Computed values

orthorhombic HfSc2N3 in Immm was studied in GGA-PBEsol, where its average bond length from Sc to its 6 closest atoms equals 2.245 angstrom.
Within HSE06@PBE, the (100) surface of LiBeAs in P4/nmm (11.3 Å film) is found to have a calculated direct gap Eg,dir of 2.307 eV.
Within GGA-PBEsol, orthorhombic Sc3BiO4S2 in Amm2 is found to have an average volume per atom of 14.7 Å^3/atom.
Within PET-OMat-S (machine-learned potential), monoclinic ordered MoS0.25Te1.75 in Pm (remark: doubtful: it includes the strain energy of another functional's geometry) is found to have a formation enthalpy of -0.26 eV/atom.
monoclinic Ag5CuSn2 in P21/m was studied in GGA-PBEsol, where its formation enthalpy equals -0.02 eV/atom.
Within PET-MAD-S 1.6 (machine-learned potential), a free-standing 2D crystal of In3Al2GaSe6 is found to have a formation enthalpy of -0.69 eV/atom.
Within GGA-PBEsol, the (11-20) surface of Al3AsSb2 in P3m1 (10.6 Å film) is found to have a surface energy σ of 0.62 J m-2.
A free-standing 2D crystal of HfZrN2Cl2 was studied in GGA-PBE, where its valence band maximum below the vacuum level equals 6.61 eV.
monoclinic Ca2Be4As3P in Cm was studied in GGA-PBE, where its longitudinal wave speed cL in a polycrystal equals 6.262 km s⁻¹, its transverse acoustic velocity vT in polycrystalline form equals 3.744 km s⁻¹ and its Debye temperature from elastic wave velocities equals 476.7 K.
A tellurium substitutional on sulfur (Te_S) in trigonal ordered NiSe0.5S0.5 in P3m1 (1 out of 9) was studied in r²SCAN (remark: doubtful: it includes the strain energy of another functional's geometry), where its substitution energy equals 0.78 eV.
Within GGA-PBEsol, the (100) surface of HfNbO4 in I-4m2 (4.0 Å film) is found to have a vacuum work function of 3.50 eV.
Within GGA-PBEsol, orthorhombic PbSe (lead(II) selenide) in Cmcm (remark: doubtful: it includes the strain energy of another functional's geometry) is found to have a formation enthalpy of -0.49 eV/atom. Experiment gives PbSe (Fm-3m) a formation enthalpy of -102.9 kJ/mol (298 K).